| Formula | System | Method | Result |
|---|---|---|---|
| gaseous Sn(SH)4 | name: tetrakis(sulfanyl)tin | ωB97M-V//ωB97X-D3(BJ) | S 3p character of the excess-electron orbital in the relaxed anion 51 %; Sn 5s character of the excess-electron orbital in the relaxed anion 26 %; Sn 5p character of the excess-electron orbital in the relaxed anion 18 %; RMS radius of the excess-electron orbital in the relaxed anion 2.5 angstrom |
| gaseous In(SH)3 | name: tris(sulfanyl)indium | ωB97M-V//ωB97X-D3(BJ) | S 3p character of the excess-electron orbital in the relaxed anion 33 %; In 5s character of the excess-electron orbital in the relaxed anion 31 %; In 5p character of the excess-electron orbital in the relaxed anion 26 %; proportion of the added electron's orbital lying outside the occupied shells of the free atoms at the optimized anion geometry 7 %; RMS radius of the excess-electron orbital in the relaxed anion 2.3 angstrom |
| gaseous SCl2 | name: sulfur dichloride | ωB97M-V//ωB97X-D3(BJ) | S 3p character of the excess-electron orbital in the relaxed anion 76 %; Cl 3p character of the excess-electron orbital in the relaxed anion 23 %; RMS radius of the excess-electron orbital in the relaxed anion 1.7 angstrom |
| gaseous Ge(SH)3 | name: tris(sulfanyl)germanium | ωB97M-V//ωB97X-D3(BJ) | S 3p character of the excess-electron orbital in the relaxed anion 46 %; Ge 4p character of the excess-electron orbital in the relaxed anion 30 %; Ge 4s character of the excess-electron orbital in the relaxed anion 19 %; RMS radius of the excess-electron orbital in the relaxed anion 2.2 angstrom |
| gaseous TeS2 | name: tellurium disulfide | ωB97M-V//ωB97X-D3(BJ) | S 3p character of the excess-electron orbital in the relaxed anion 60 %; Te 5p character of the excess-electron orbital in the relaxed anion 38 %; RMS radius of the excess-electron orbital in the relaxed anion 2.1 angstrom |
| gaseous PbS2 | name: lead disulfide | ωB97M-V//ωB97X-D3(BJ) | S 3p character of the excess-electron orbital in the relaxed anion 72 %; Pb 6p character of the excess-electron orbital in the relaxed anion 12 %; Pb 6s character of the excess-electron orbital in the relaxed anion 11 %; RMS radius of the excess-electron orbital in the relaxed anion 2.3 angstrom |
| gaseous NS | name: nitrogen monosulfide | ωB97M-V//ωB97X-D3(BJ) | S 3p character of the excess-electron orbital in the relaxed anion 48 %; N 2p character of the excess-electron orbital in the relaxed anion 48 %; proportion of the added electron's orbital lying outside the occupied shells of the free atoms at the optimized anion geometry 4 %; RMS radius of the excess-electron orbital in the relaxed anion 1.6 angstrom |